[rev-vdW-DF2] CH3CH2CH2(ads) → CH3CHCH2(ads) + H(ads) on Si-terminated NbSi2(10-12): C-H separation at the saddle point for the dissociating bond = 1.79 angstrom, imaginary frequency of the transition state (magnitude, rigid slab) = 755 cm-1, Q_ads^TS (Bader, net) = -0.68 e, E_ZPE(TS) − E_ZPE(IS) = -0.19 eV
[transition-state theory on CCSD(T)//PBE0-D3(BJ)] gas-phase reaction VO(OtBu)3 → VO(OH)(OtBu)2 + Me2C=CH2 (remark: not checked against measurements): log10 of the high-pressure-limit unimolecular rate constant k∞ in s⁻¹ at 200 °C = -11.3, log10 of the high-pressure-limit unimolecular rate constant k∞ in s⁻¹ at 300 °C = -6.8, log10 of the high-pressure-limit unimolecular rate constant k∞ in s⁻¹ at 400 °C = -3.6
[r²SCAN-D4//ωB97X-D3(BJ)] dissociative electron attachment to gas-phase Mn(O2CH)2 forming O2CH⁻ and Mn(O2CH) (remark: not checked against measurements): thermochemical reaction threshold ΔE(0 K) = 1.35 eV
[r2SCAN meta-GGA] baddeleyite-type HfO2, Te dopant on an O site, on the O site with 3 Hf neighbours at a mean 2.08 Å, net spin 0 μB at charge +2 and 1 μB at charge +1 (remark: it has rearranged away from the named sites; one charge is never the lowest (negative U); the host also self-traps holes; such energies were too low in their lab check): vertical emission energy for radiative hole capture at charge state +1 = 0.80 eV, vertical hole photoionization energy of the defect in charge state +2 = 3.92 eV